DFT results

According to r2SCAN meta-GGA, ScRh5Ga4 (space group P4/mmm) has a number of electrons in occupied 4p states per Ga atom of 2.1 and an occupied Ga 4p band center relative to the Fermi level of -4.73 eV.
At the r2SCAN meta-GGA level, CaPd2Ge2 (space group P4/nmm) shows a number of electrons in occupied 4d states per Pd atom of 9.3, an occupied Pd 4d band center relative to the Fermi level of -3.70 eV, a number of electrons in occupied 4s states per Ge atom of 1.5, an occupied Ge 4s band center relative to the Fermi level of -8.80 eV, a number of electrons in occupied 4p states per Ge atom of 3.0 and an occupied Ge 4p band center relative to the Fermi level of -3.25 eV.
At the r2SCAN+rVV10 level, triclinic C8H8Br2N2OSTe (space group No. 2) shows a number of electrons in occupied 3p states per S atom of 2.7, an occupied S 3p band center relative to the valence band maximum of -4.90 eV, a number of electrons in occupied 4p states per Br atom of 5.0 and an occupied Br 4p band center relative to the valence band maximum of -2.82 eV.
At the r2SCAN meta-GGA level, NiCuIn3 (space group Imma) shows a number of electrons in occupied 3d states per Ni atom of 9.0, an occupied Ni 3d band center relative to the Fermi level of -1.83 eV, a number of electrons in occupied 3d states per Cu atom of 9.7, an occupied Cu 3d band center relative to the Fermi level of -3.70 eV, a number of electrons in occupied 5s states per In atom of 1.1 and an occupied In 5s band center relative to the Fermi level of -6.20 eV.